Calculated properties

rev-vdW-DF2 gives an ordered monolayer of the thiol C7H8S (R-SH → RS* + ½ H2, R = benzyl) on unmodified rhodium (111) (coverage 4.6 molecules nm⁻², 2 per surface cell) (remark: this kind of calculation missed its lab check; such tilts were far too large) an average tail tilt angle from the surface normal of 19.5 degrees.
DD-RSH-CAM predicts that K on Ca's site in CaF2 (Fm-3m) (remark: the host's gap may be too wide; this method missed its lab check) has a (0/+1) CTL above the VBM of 3.11 eV, a (0/+1) CTL below the CBM of 10.23 eV, a (−1/0) CTL above the VBM of 3.72 eV and a (−1/0) CTL below the CBM of 9.62 eV.
PBEsol on r2SCAN geometries predicts that the recoil ejection of HCl from the surface of initially bare monoclinic HfO2(-111), then modified (added HCl: 10.7 per nm²) (kick along the outward normal to the group HCl as a whole, which has no covalent bonds to the surface and whose Cl lies 2.95 Å below the highest atom, 1.31 nm² cell at 0 K) (remark: not checked against measurements) has an E_removal (neutral HCl to infinite separation, unrelaxed) of 0.37 eV.
r2SCAN+rVV10 on r2SCAN geometries gives one impact of a neutral 25 eV Ar atom on amorphous SiO₂ with 4.1 nm⁻² Si-CH₃ (normal incidence, b = 1.54 Å and 1.40 Å to O atoms at 3.2 Å and 5.8 Å below the top respectively, Ts = 0 K, taken at maximum projectile force) (remark: not checked against measurements; one trajectory, not a mean; a learned potential made the glass) an E_pot relative to the resting slab plus the isolated projectile of 14.46 eV.
hybrid DFT (HSE06) gives a Si_3≡Si• centre near the interface of SiO₂ on Si₀.₇₅Ge₀.₂₅(001) strained to Si (0.8 Å into the Si0.75Ge0.25 from interface 2, total charge +1, reaction: Si-F → bare Si + F in a nearby bond) (remark: one path at one site in one model; the products have a lower arrangement; not checked against measurements) an energy of the final state relative to the neutral passivated site alone and a hole at the valence-band edge of Si₀.₇₅Ge₀.₂₅ of 1.86 eV.
G0W0@ωB97X-D3(BJ)//ωB97X-D3(BJ) predicts that gaseous SnEt3Cl (name: chlorotriethyltin) (remark: not checked against measurements) has a negative of the energy of occupied level 2 relative to vacuum, counted from the highest, degenerate levels grouped of 11.2 eV, a negative of the energy of occupied level 3 relative to vacuum, counted from the highest, degenerate levels grouped of 12.8 eV, a negative of the energy of occupied level 4 relative to vacuum, counted from the highest, degenerate levels grouped of 13.2 eV, a negative of the energy of occupied level 5 relative to vacuum, counted from the highest, degenerate levels grouped of 13.7 eV, a negative of the energy of occupied level 6 relative to vacuum, counted from the highest, degenerate levels grouped of 14.8 eV and a negative of the energy of occupied level 7 relative to vacuum, counted from the highest, degenerate levels grouped of 15.4 eV.
r2SCAN on PBEsol geometries predicts that Ti randomly substituted for Si in Si1 Ti1 (Pnma) (12.0 per 100 lattice sites, i.e. 24% of the Si sublattice, ferromagnetic initialization) (remark: the lattice partly rebuilt itself on relaxing; a cell changed shape, which a film might not allow; this functional tends to overestimate metals' moments; relaxed without spin) has an electronic density of states at the Fermi energy, N(EF) of 0.67 states/(eV atom).
PBEsol on r2SCAN geometries predicts that Ta diffusion via vacancies in Si2 Ti1 (Cmcm) (replacing titanium, paired with a titanium vacancy, with a < c < b) (remark: not checked against measurements; an upper bound; activation energies built on it missed their lab check) has an activation energy for migration in the [100] direction of 5.69 eV, an upper bound on the migration barrier within the (010) plane of 5.74 eV, an upper bound on the migration barrier for three-dimensional diffusion of 7.63 eV and a peak energy of the highest impurity–vacancy exchange step, measured from the most strongly bound impurity–vacancy pair of 4.48 eV.